First-principles data

With r2SCAN+rVV10, we obtain for Br2 O3 Te1 Zn2 (Pccn, no. 56) an average QTAIM atomic volume of Zn of 11.1 Å³, an average QTAIM atomic volume of Te of 19.8 Å³, an average QTAIM atomic volume of Br of 37.4 Å³ and an average QTAIM atomic volume of O of 14.1 Å³.

Calculations on BaLaF6 (P-1) with DFT-r2SCAN yield a ratio of bulk to shear moduli (K/G) of 2.81, a longitudinal elastic wave velocity (vl) of 4.17 km/s, a vt of 2.05 km/s, a mean sound velocity vm of 2.30 km/s, a Debye temperature (ΘD) of 272 K and a lower limit of lattice thermal conductivity of 0.73 W/(m·K).

Calculations on Al2 Cu5 Zn2 (C2/m, no. 12) with DFT-r2SCAN yield a real part ε1 of the complex permittivity for 633 nm light of -8.2 and an imaginary part of the relative permittivity at 633 nm of 18.

Calculations on Hf1 Zn1 Zr1 (I4mm, no. 107) with DFT-r2SCAN yield a Fermi-level density of states of 0.72 per eV per atom.

Calculations on O10 Pa1 Th4 (I4/m, no. 87) with r2SCAN shifted to the HSE06 gap yield an index of refraction at 589 nm for light polarized perpendicular to the c-axis of 2.20 and a real part of the refractive index for E ∥ c at 589 nm of 2.43.

With DFT-r2SCAN, we obtain for B2 Ga1 Hf2 Ir5 (P4/mbm, no. 127) a Ga NQCC (absolute value) of 5.16 MHz, a maximum gallium nuclear quadrupole resonance (NQR) frequency of 2.58 MHz, a Vzz(B) of -0.39 ×10²¹ V/m², an asymmetry parameter η of the B EFG tensor of 0.20, a B NQCC (absolute value) of 0.386 MHz and a maximum boron nuclear quadrupole resonance (NQR) frequency of 0.194 MHz.

Calculations on I1 O7 Sb5 (P2_1/c, no. 14) with r2SCAN+rVV10 yield an average QTAIM atomic volume of Sb of 20.4 Å³, an average QTAIM atomic volume of O of 14.3 Å³ and an average QTAIM atomic volume of I of 44.6 Å³.

Calculations on Hf3 Ni2 Zn1 (P4/mmm, no. 123) with DFT-r2SCAN yield a reflectance (λ = 450 nm) of 45 %, a reflectance (λ = 550 nm) of 48 %, a reflectance (λ = 633 nm) of 53 % and a reflectance (λ = 650 nm) of 54 %.

With r2SCAN shifted to the HSE06 gap, we obtain for Ba2 Ce1 O6 Sn1 (Fm-3m, no. 225) a direct optical absorption onset E_onset at 10 μm⁻¹ of 4.62 eV, a direct absorption coefficient at 589 nm of 0.00 per μm and an ideal PCE at 0.5 μm absorber thickness (direct transitions only) of 0.0 %.

Calculations on Ca2AgCuF8 (P-1) with r2SCAN+U yield a cell volume per atom of 13.2 Å³/atom.

Calculations on Cu4 Sc1 Ti2 (I4/mmm, no. 139) with DFT-r2SCAN yield a bulk modulus of 131 GPa.

Calculations on Cu1 Nb2 S6 (C2/m, no. 12) with r2SCAN+rVV10 yield a L* of 68, a colour parameter a* of -1, a b* of 6 and a chroma (C*ab) of 6.

Calculations on Ag5 Sc1 (P-62m, no. 189) with DFT-r2SCAN yield a cell volume per atom of 17.9 Å³/atom.

With DFT-r2SCAN, we obtain for Ti3NiZn2 (P4/mmm) a magnetization of 0.19 T and a DOS spin polarization at EF of -6 %.

Calculations on Ag1 Ca2 O6 Pu1 (C2/m, no. 12) with DFT-r2SCAN yield a mh* (∥ c) of 2.6 m_0 and a hole eff. mass (b direction) of 3.1 m_0.

With DFT-r2SCAN, we obtain for Y4RhSeS2 (P2/m) a Vzz(Rh) of -5.35 ×10²¹ V/m², an asymmetry parameter η of the Rh EFG tensor of 0.41, a Vzz(Se) of 2.92 ×10²¹ V/m² and an asymmetry parameter η of the Se EFG tensor of 0.48.

With DFT-r2SCAN, we obtain for Ti5VC3 (Cmmm) an elastic modulus c44 of 111 GPa, an elastic modulus c55 of 109 GPa and an elastic modulus c66 of 87.2 GPa.

Calculations on Al1 As3 Cs1 H5 O12 (Cc, no. 9) with DFT-r2SCAN yield a formation energy from the elements of -1.56 eV per atom.

Calculations on B1 K1 Na2 O3 (Pmmn, no. 59) with DFT-r2SCAN yield a bulk modulus of 54 GPa.

Calculations on Cs1 F7 Rh2 (C2/c, no. 15) with DFT-r2SCAN yield an average QTAIM atomic volume of Cs of 31.0 Å³, an average QTAIM atomic volume of Rh of 12.2 Å³ and an average QTAIM atomic volume of F of 13.2 Å³.

Calculations on Ca3 Pd2 Sn7 (Cmmm, no. 65) with DFT-r2SCAN yield an ε2^inter(3 eV) of 15 and an ε2^inter(5 eV) of 5.6.

Calculations on Ga5 Os1 U1 (P4/mmm, no. 123) with DFT-r2SCAN yield a formation energy from the elements of -0.37 eV per atom.

Calculations on Fe2SiO4 (Pnma) with r2SCAN+U yield a bulk modulus of 138 GPa. Measurements on it find a bulk modulus of 134 GPa (fayalite (olivine), single crystal, 298 K, adiabatic).

With r2SCAN+rVV10, we obtain for BiAlSe2 (C2/c) a Fermi-level density of states of 0.11 per eV per atom.